Computed values

Within HSE06-D3(BJ)//r2SCAN+rVV10, the reaction O-H* + InEt3 → O-InEt2* + C2H6 (first ligand exchange) on α-cristobalite SiO2(101) surface with 4.9 single silanol groups/nm² (simulation box cross-sectional area: 1.63 nm2) (remark: r2SCAN+rVV10 missed its lab check on barriers) is found to have an activation energy E_a measured from the adsorbed state of 0.61 eV, a relative energy of the TS (separated reactants = 0) of -0.44 eV, a transition-state energy relative to the adsorbed products of 1.87 eV and an overall barrier height including desorption, max(E_j − E_i) over all states i and later states j of 0.61 eV.